When Br substituting for S (site 2 of 3) in PdNb2S6 in C2/m (1 in 18) is calculated with r2SCAN+D3(BJ)-ATM, the substitution energy is 0.19 eV.

When a Pb-for-Sr substitution (PbSr) (site 2 of 2) in Ba3O7Sr4 in Immm (on 1 of 8 sublattice sites) is calculated with r2SCAN meta-GGA, the substitution energy is 3.51 eV.

When a Mn-for-Cr substitution (MnCr) in cubic Laves phase Cr2Ti (on 1 of 16 sublattice sites) is calculated with TM, the substitution energy is -0.44 eV.

When a Ti-for-vanadium substitution (Ti_V) in F6HfV in Fm-3m (on 1 of 4 sublattice sites) is calculated with DFT (PBEsol), the substitution energy is -0.80 eV.

When a Sn-for-Zn substitution (SnZn) in zinc tungsten oxide in P2/c (on 1 of 4 sublattice sites) is calculated with r2SCAN+rVV10, the substitution energy is 1.98 eV.

We ran PET-MAD-S 1.6 (machine-learned potential) on a Bi-for-Sb substitution (BiSb) in NiAs-type cobalt monoantimonide (on 1 of 16 sublattice sites) and found that its substitution energy is 0.80 eV.

When a Sn-for-S substitution (SnS) (site 8 of 8) in zinc monosulfide in P3m1 (on 1 of 24 sublattice sites) is calculated with r2SCAN meta-GGA, the substitution energy is 4.90 eV.

We ran PET-OMat-S+D3(BJ) (machine-learned potential) on Hg substituting for Al in AuAlS2 in Ibam (1 in 8) and found that its substitution energy is 2.98 eV.

When a Br-for-O substitution (BrO) (site 2 of 6) in O6Sc3Zr in P21/m (on 1 of 24 sublattice sites) is calculated with HSE06 hybrid DFT, the substitution energy is 7.09 eV.

We ran HSE06 hybrid DFT on a Zr-for-Ta substitution (ZrTa) in CoSiTa in F-43m (on 1 of 8 sublattice sites) (remark: doubtful: it includes the strain energy of another functional's geometry) and found that its substitution energy is 0.58 eV.

We ran DFT (PBEsol) on a Zn-for-Ga substitution (ZnGa) (next to 4 Sb) in As2Ga7P2Sb3 in P1 (on 1 of 14 sublattice sites) and found that its substitution energy is 0.35 eV.

When a Si-for-C substitution (SiC) in CN2O2Yb2 in P-3m1 (on 1 of 4 sublattice sites) is calculated with r2SCAN+SOC (remark: doubtful: it includes the strain energy of another functional's geometry), the substitution energy is 1.94 eV.